Computed values

SbVS4 [P-6m2, no. 187], Pb atom occupying a Sb lattice site (Pb_{Sb}), site fraction 1/4
functional: LDA
remark: doubtful: it includes the strain energy of another functional's geometry
substitutional energy: 0.27 eV

KMo3S3 [P63/m, no. 176], Nb atom occupying a Mo lattice site (Nb_{Mo}), site fraction 1/12
functional: PET-OMat-S (machine-learned potential)
substitutional energy: -0.27 eV

WSSe [P3m1, no. 156], P atom occupying a S lattice site (P_{S}) (site 1 of 4), site fraction 1/16
functional: r²SCAN+D3(BJ)-ATM
substitutional energy: 1.74 eV

zinc-blende indium arsenide, Zn atom occupying an In lattice site (Zn_{In}), site fraction 1/16
functional: SevenNet-0 (machine-learned potential)
substitutional energy: -0.16 eV